{"compound": "4H-SiC", "system": "vanadium incorporated on the Si sublattice complexed with a Si vacancy defect, 4H polytype, charge -2, spin 1/2, on the hexagonal site of Si and the quasi-cubic site of Si, about C1 symmetry, nucleus: V with 4 C at 1.77 to 2.08 Å, part of the defect, 4.38 Å from the atom with the most spin", "method": "DD-PBE0 on HSE06 geometries", "remark": "transition-metal guests' couplings missed their lab check; the ground state is unsure; the orbital term is left out, and may be large", "isotropic ⁵¹V hyperfine coupling a [MHz]": 1.11, "axial ⁵¹V hyperfine coupling b (A∥ = a + 2b) [MHz]": 3.09}